With PBEsol+D3(BJ), we obtain for AsOF (P21) (+1% biaxial strain in the (010) plane) a computed minimum direct band gap of 4.359 eV. With hybrid DFT (HSE06), we obtain for Sr2OTe (P4/nmm) (at 6 GPa) a volume of 24.6 Å3/atom. With DFT-PBEsol, we obtain for Au3AlSbAs (P2_1/m) a mean bond length between the As site and its 12 nearest neighbours of 3.178 Å. Calculations on Cu3Sn2Sb (P4/mmm) with DFT (r2SCAN) yield a volume of 18.6 Å3/atom. With rev-vdW-DF2, we obtain for NbSn3S2Se6 (P2/m) a volume of 24.8 Å3/atom. With DFT-PBEsol, we obtain for Pd2MnGa (Fm-3m) (under an applied pressure of 20 GPa) (remark: doubtful: the average over energy may be far from the value at the Fermi level itself, and can even change the other way) a density of states N(E) averaged over approximately E_F ± 0.2 eV of 0.466 states/eV per atom and an electron spin polarization in an energy window around E_F of -22.40 %. Calculations on Ca2Pd6Ga (C2/m) (+2% uniaxial strain along [100], other dimensions held) with DFT-PBEsol yield a density of states N(E) averaged over approximately E_F ± 0.2 eV of 0.373 states/eV per atom, a strain-induced change in total energy of 3.549 meV/atom and a σ (uniaxial, tension positive) of 3.157 GPa. Calculations on Ca2Au3P (R-3m) with PBEsol+SOC yield a density of states N(E) averaged over approximately E_F ± 0.2 eV of 0.390 states/eV per atom. With PET-OMAD-S (machine-learned potential), we obtain for Rb2TiClBr5 (I4mm) a ΔH_f of -1.66 eV atom⁻¹. With DFT-PBEsol, we obtain for Ni2AuSn4 (R-3m) a volume of 19.4 Å3/atom. Calculations on SrPb2Te3 (P-3m1) (fixed SrSn2Te3 cell) with PET-OMat-S (machine-learned potential) yield a G_H of 20.89 GPa, a VRH-averaged elastic modulus E of 53.77 GPa, an elastic modulus C11 of 68.84 GPa, an elastic modulus C12 of 22.69 GPa, an elastic modulus C13 of 34.79 GPa and an elastic modulus C33 of 56.72 GPa. With DFT (r2SCAN), we obtain for Ti3HfO (Pm-3m) a volume of 15.1 Å3/atom.